{"formula": "SnGe3Si6", "sg": "R3m", "xc": "DFT (LDA)", "remark": "doubtful: the gap is so narrow that the bands may be crossed or inverted", "theoretical bandgap [eV]": 0.11}
{"formula": "Sr2Ca2Sb2Se", "sg": "I4/mmm", "xc": "DFT-HSE06", "volume [Å^3/atom]": 34.9}
{"formula": "H4NiNBr3", "sg": "P63", "xc": "DFT-r2SCAN", "largest local magnetic moment (spin contribution) [Bohr magnetons]": 1.520}
{"formula": "BaFePtP2", "sg": "F222", "case": "uniaxially strained by -1.5% along [110]", "xc": "DFT-PBEsol", "net spin moment [μ_B/atom]": 0.00}